First-principles data

Calculations on Li2AgSbSe4 in I-4 with r²SCAN+rVV10 yield a ΔH_f of -0.62 eV per atom. With r²SCAN, we obtain for tetragonal Y2Ag2In in #127 a ΔH_f of -0.44 eV per atom. Calculations on orthorhombic KPu2F11 in #72 with r²SCAN+U yield a ΔH_f of -3.33 eV per atom. With r²SCAN, we obtain for rhombohedral SrPt2CuGa4 in #166 a ΔH_f of -0.57 eV per atom. Calculations on orthorhombic Sr2CaBi2 in #72 with r²SCAN+rVV10 yield a ΔH_f of -1.04 eV per atom. With r²SCAN, we obtain for rhombohedral Ca2Cu15Al2 in #166 a ΔH_f of -0.11 eV per atom. Calculations on tetragonal BaPdInSn2 in #107 with r²SCAN yield a ΔH_f of -0.66 eV per atom. With r²SCAN+U, we obtain for Na3PuO4 in Cmmm a ΔH_f of -2.42 eV per atom. With r²SCAN, we obtain for orthorhombic CuPdSbSe3 in #19 a ΔH_f of -0.33 eV per atom. With r²SCAN+rVV10, we obtain for monoclinic YInTe2 in #12 a ΔH_f of -1.11 eV per atom. With r²SCAN, we obtain for orthorhombic Hf2RhIr in #59 a ΔH_f of -0.95 eV per atom. Calculations on orthorhombic NiV2Te5 in #63 with r²SCAN+rVV10 yield a ΔH_f of -0.37 eV per atom. With r²SCAN, we obtain for monoclinic CsC2O2 in #12 a ΔH_f of -1.11 eV per atom. Calculations on monoclinic KSrPtO3 in #12 with r²SCAN yield a ΔH_f of -1.72 eV per atom. With r²SCAN, we obtain for monoclinic Na4ScSbO6 in #5 a ΔH_f of -2.27 eV per atom. With r²SCAN, we obtain for monoclinic Ba4SrIr in #15 a ΔH_f of -0.15 eV per atom.